Calculated properties

r2SCAN+rVV10 run on AgInAlSe4 (I-4) finished: energy of formation = -0.55 eV/atom
r2SCAN run on Sc2NS (P63/mmc) finished: energy of formation = -2.12 eV/atom
r2SCAN run on NaCuHfS3 (Cmcm) finished: energy of formation = -1.40 eV/atom
r2SCAN+U run on MnHfSnO6 (P42nm) finished: energy of formation = -2.50 eV/atom
r2SCAN+U run on Mn3GeO4 (Pmn21) finished: energy of formation = -1.69 eV/atom
r2SCAN run on Sc5Si2S2 (Cmce) finished: energy of formation = -1.33 eV/atom
r2SCAN run on ordered K0.25Na0.75H (I4/mmm) finished: energy of formation = -0.25 eV/atom
r2SCAN run on Sc3Ir2Ga (P4/mmm) finished: energy of formation = -0.97 eV/atom
r2SCAN run on ScMnNiP2 (I-4m2) finished: energy of formation = -0.89 eV/atom
r2SCAN run on YPt2CuAl (I-4m2) finished: energy of formation = -0.94 eV/atom
r2SCAN run on CaLaAgGa (F-43m) finished: energy of formation = -0.46 eV/atom
r2SCAN run on Ca2AgIn5 (I4/mmm) finished: energy of formation = -0.36 eV/atom
r2SCAN run on Sr2EuRhO6 (P21/c) finished: energy of formation = -2.36 eV/atom
r2SCAN+rVV10 run on ordered CsMg0.5Cd0.5Bi (P-4m2) finished: energy of formation = -0.55 eV/atom
r2SCAN run on ScNbPt6 (P4/mmm) finished: energy of formation = -0.92 eV/atom
r2SCAN run on Ba3Mg9Ag2 (Immm) finished: energy of formation = -0.05 eV/atom
r2SCAN+rVV10 run on C14H8Cl5O3PS (P-1) finished: energy of formation = -0.27 eV/atom
r2SCAN run on CrMn2Pd9 (P4/mmm) finished: energy of formation = -0.29 eV/atom
r2SCAN+rVV10 run on EuPtBr6 (C2/c) finished: energy of formation = -1.11 eV/atom
r2SCAN run on Cu4Ag (Pmmn) finished: energy of formation = 0.05 eV/atom
r2SCAN+rVV10 run on C13H13O5PW (P-1) finished: energy of formation = -0.29 eV/atom
r2SCAN run on Sc6C2NS2 (C2/m) finished: energy of formation = -1.53 eV/atom
r2SCAN run on La2CoAl8 (P4/mmm) finished: energy of formation = -0.32 eV/atom
r2SCAN run on LiAu6In (P-6m2) finished: energy of formation = -0.25 eV/atom
r2SCAN+rVV10 run on C8H12BGaIN4S2 (C2/m) finished: energy of formation = -0.16 eV/atom
r2SCAN run on full-Heusler TiMnRh2 finished: energy of formation = -0.76 eV/atom
r2SCAN+rVV10 run on C8H4FNO2 (P21/c) finished: energy of formation = -0.32 eV/atom
r2SCAN run on Rb3Sc(BO3)2 (P-3m1) finished: energy of formation = -2.61 eV/atom
r2SCAN run on Sc2MgHf (R-3m) finished: energy of formation = 0.03 eV/atom
r2SCAN+rVV10 run on Cs2NaGdAt6 (Fm-3m) finished: energy of formation = -1.42 eV/atom
r2SCAN run on LaRhCu2 (Pmmn) finished: energy of formation = -0.34 eV/atom
r2SCAN run on CsAgIrF6 (C2) finished: energy of formation = -1.94 eV/atom